| formula | system | method | remark | result |
|---|---|---|---|---|
| wurtzite AlN with Si on 6.25% of the cation sites and compensating vacancies on 2.08% of the cation sites | (0001) film at -3% biaxial strain, one quasi-random Al44Si3N48 cell, lowest unconstrained path found for polarization reversal in 48 formula units | GGA-PBEsol | not checked against measurements | energy barrier for polarization reversal 80.0 meV per formula unit |
| wurtzite-structure Al0.67Sc0.33N containing 8.33 at.% magnesium and 8.33 at.% silicon relative to total cations | stress-free, one quasi-random Al24Sc16Si4Mg4N48 cell, lowest unconstrained path found for polarization reversal in 48 formula units | LDA | not checked against measurements | energy barrier for polarization reversal 59.9 meV per formula unit |
| wurtzite-structure ZnO containing 4.17 at.% sodium and 4.17 at.% yttrium relative to total cations | stress-free, one quasi-random Zn44Na2Y2O48 cell, lowest unconstrained path found for polarization reversal in 48 formula units | HSE06 on r2SCAN+rVV10 geometries | not checked against measurements | energy barrier for polarization reversal 49.6 meV per formula unit |
| polar Pca2₁ HfO2 containing Y on 12.5% of cation sites together with compensating O-site vacancies on 3.12% of O sites | (001) film at 0% biaxial strain, one quasi-random Hf28Y4O62 cell, lowest unconstrained path found for polarization reversal in 32 formula units | GGA-PBEsol | not checked against measurements; its saddle is one of uniform reversal | energy barrier for polarization reversal 34.7 meV per formula unit |
| polar Pca2₁ Hf0.25Zr0.75O2 containing Ba on 3.12% of cation sites together with compensating O-site vacancies on 1.56% of O sites | stress-free, one quasi-random Zr24Hf7BaO63 cell, lowest unconstrained path found for polarization reversal in 32 formula units | r2SCAN+rVV10 | not checked against measurements | energy barrier for polarization reversal 50.1 meV per formula unit |
| wurtzite-structure AlN containing 16.7 at.% magnesium and 16.7 at.% zirconium relative to total cations | (0001) film at -3% biaxial strain, one quasi-random Al32Mg8Zr8N48 cell, uniform polarization reversal through the layered hexagonal structure | LDA | not checked against measurements | energy barrier for polarization reversal 442.8 meV per formula unit; energy of the switched state relative to the initial state, with the dopant sites unchanged -5.2 meV per formula unit; Ps along c (ΔP/2) 133.7 μC cm⁻² |
| polar Pca2₁ HfO2 containing Gd on 12.5% of cation sites together with compensating O-site vacancies on 3.12% of O sites | (111) film at -2% biaxial strain, one quasi-random Hf28Gd4O62 cell, uniform polarization reversal with the polar and spacer layers swapping roles | r²SCAN | not checked against measurements; includes an atom's hop to another site | energy barrier for polarization reversal 63.0 meV per formula unit; energy of the switched state relative to the initial state, with the dopant sites unchanged 50.6 meV per formula unit; Ps along c (ΔP/2) 44.2 μC cm⁻² |
| wurtzite GaN with Gd on 33.3% of the cation sites | (0001) film at +3% biaxial strain, one quasi-random Ga32Gd16N48 cell, lowest unconstrained path found for polarization reversal in 48 formula units | r2SCAN+rVV10 | not checked against measurements | energy barrier for polarization reversal 48.0 meV per formula unit |
| wurtzite AlN with Ca on 16.7% of the cation sites and Hf on 16.7% of the cation sites | (0001) film at 0% biaxial strain, one quasi-random Al32Ca8Hf8N48 cell, uniform polarization reversal through the layered hexagonal structure | GGA-PBEsol | not checked against measurements | energy barrier for polarization reversal 273.0 meV per formula unit; energy of the switched state relative to the initial state, with the dopant sites unchanged -14.4 meV per formula unit; Ps along c (ΔP/2) 111.3 μC cm⁻² |
| Al/V co-substituted Pca2₁ HfO2 (Al on 6.25% of cation sites, V on 6.25% of cation sites) | stress-free, one quasi-random Hf28Al2V2O64 cell, lowest unconstrained path found for polarization reversal in 32 formula units | HSE06 on r2SCAN+rVV10 geometries | not checked against measurements; the path passes a structure below both polar states | energy barrier for polarization reversal 1.6 meV per formula unit |
| wurtzite GaN with Li on 8.33% of the cation sites and Zr on 16.7% of the cation sites | stress-free, one quasi-random Ga36Zr8Li4N48 cell, uniform polarization reversal through the layered hexagonal structure | r2SCAN+rVV10 | not checked against measurements | energy barrier for polarization reversal 261.6 meV per formula unit; energy of the switched state relative to the initial state, with the dopant sites unchanged 3.0 meV per formula unit; Ps along c (ΔP/2) 121.6 μC cm⁻² |
| wurtzite AlN with Be on 8.33% of the cation sites and Si on 8.33% of the cation sites | stress-free, one quasi-random Al40Be4Si4N48 cell, uniform polarization reversal through the layered hexagonal structure | GGA-PBEsol | not checked against measurements | energy barrier for polarization reversal 206.2 meV per formula unit; energy of the switched state relative to the initial state, with the dopant sites unchanged -2.0 meV per formula unit; Ps along c (ΔP/2) 136.7 μC cm⁻² |
| wz-Al0.75Sc0.25N with O impurities on 6.25% of anion lattice sites, compensated by vacancies on 2.08% of cation lattice sites | (0001) film at -1% biaxial strain, one quasi-random Al35Sc12N45O3 cell, uniform polarization reversal through the layered hexagonal structure | r²SCAN | not checked against measurements | energy barrier for polarization reversal 359.8 meV per formula unit; energy of the switched state relative to the initial state, with the dopant sites unchanged 10.9 meV per formula unit |
| Pca2_1 Hf0.5Zr0.5O2:Si with 6.25% Si on the cation sublattice and 1.56% uncompensated O vacancies on the O sublattice | stress-free, one quasi-random Hf15Zr15Si2O63 cell, uniform polarization reversal through the tetragonal structure | GGA-PBEsol | not checked against measurements; the tetragonal structure is distorted | energy barrier for polarization reversal 53.1 meV per formula unit; energy of the switched state relative to the initial state, with the dopant sites unchanged 36.3 meV per formula unit; Ps along c (ΔP/2) 45.0 μC cm⁻² |
| polar Pca2₁ Hf0.5Zr0.5O2 containing Sr on 3.12% of cation sites together with compensating O-site vacancies on 1.56% of O sites | (001) film at 0% biaxial strain, one quasi-random Zr16Hf15SrO63 cell, lowest unconstrained path found for polarization reversal in 32 formula units | r2SCAN+rVV10 | not checked against measurements | energy barrier for polarization reversal 35.9 meV per formula unit |
| wurtzite ZnO with 8.33% Ca on the cation sublattice | (0001) film at +2% biaxial strain, one quasi-random Zn44Ca4O48 cell, uniform polarization reversal through the layered hexagonal structure | HSE06 on r2SCAN+rVV10 geometries | not checked against measurements | energy barrier for polarization reversal 165.4 meV per formula unit |